First-principles data

OH-terminated α-cristobalite SiO2(101) with 4.9 OH nm⁻² as single silanols, reaction Zr-O-H* + Ti(OMe)4 → Zr-O-Ti(OMe)3* + MeOH (next cycle's ligand exchange; following O-H* + ZrCl4 → O-ZrCl3* + HCl and then O-ZrCl3* + H2O → O-ZrCl2(OH)* + HCl and then O-ZrCl2(OH)* + H2O → O-ZrCl(OH)2* + HCl and then O-ZrCl(OH)2* + H2O → O-Zr(OH)3* + HCl; the grafted Zr is bonded to one O and one OH of the surface), computational cell spanning 1.63 nm^2 by RPBE//r2SCAN+rVV10 (remark: r2SCAN+rVV10 missed its lab check on barriers) => activation barrier (from the adsorbed state) 0.66 eV, transition-state energy (relative to the separated reactants) 0.21 eV, reverse barrier (from the adsorbed products) 0.66 eV, overall barrier (largest rise from any state to a later one, desorption included) 0.66 eV